According to r2SCAN+D4, In3GaAlN5 in R3m (remark: doubtful: it includes the strain energy of another functional's geometry) has a formation energy of -0.45 eV/atom.
At the MACE-MPA-0 (machine-learned potential) level, WMoPtAl$_9$ in P312, No. 149 shows a min. optical phonon freq. at Γ (imag. as negative) of 83.29 cm-1.
At the PBEsol level, HfAuIn in F-43m, No. 216 shows a formation energy of -0.44 eV/atom.
According to PBEsol+D3(BJ), SrAlF$_6$ in Fm-3m, No. 225 (biaxial ε$_∥$ = +2.4%, (001) plane) has an average volume per atom of 19.2 Å³/atom.
At the mBJ level, ZnGa$_2$SnN$_4$ in Pmm2, No. 25 (remark: doubtful) shows an orientationally averaged effective hole mass (harmonic average) of 0.952 mₑ.
According to vdW-DF2, Nb2Pd3 in Immm has a DOS near E$_F$ (about ±0.2 eV) of 0.878 states/eV per atom.
According to HSE06, Hf$_3$Co$_6$Al$_2$In in Immm, No. 71 (remark: doubtful) has an average volume per atom of 15.3 Å³/atom.
At the OFR2 level, Hf$_2$Zr$_3$N$_4$ in P-3m1, No. 164 shows an average volume per atom of 13.0 Å³/atom.
At the r2SCAN+rVV10 level, AcCuTeO$_6$ in P312, No. 149 shows a formation energy of -1.88 eV/atom.
According to PBEsol, HfSH$_2$ in R3m, No. 160 (remark: doubtful: two programs disagree under PBEsol) has a theoretical minimum vertical band gap of 0.323 eV.
At the HSE06 level, NbMoN in Pmn2$_1$, No. 31 shows a theoretical E$_g$ of 0.00 eV.
According to SevenNet-0 (machine-learned potential), BaSr3Zn2 in P4mm has a formation energy of -0.17 eV/atom.